When randomly placed Ge atoms on Cu sites in Cu (Fm-3m, cubic) (12.0 defects per 100 lattice sites) is calculated with GGA-PBEsol, the typical distance from Ge to the nearest Ge is 2.83 Å, the typical distance from Ge to the nearest Cu is 2.49 Å and the typical distance from Cu to the nearest Cu is 2.51 Å.